Simulation summary

Calculations on In3CoHo8 [P6_3mc, No. 186] with r²SCAN (remark: 4f moments left out) yield a log moment slope with log volume of 5.16 and a hydrostatic bulk modulus of 56.4 GPa.
Calculations on Ag4InGa [Cmcm] with r²SCAN yield an electrons per atom (filled shells, Ag 4d) of 9.8, a band centre from the Fermi level (filled shells, Ag 4d) of -5.19 eV, an electrons per atom (filled shells, In 5s) of 1.3, a band centre from the Fermi level (filled shells, In 5s) of -6.01 eV, an electrons per atom (filled shells, In 5p) of 2.6 and a band centre from the Fermi level (filled shells, In 5p) of -3.31 eV.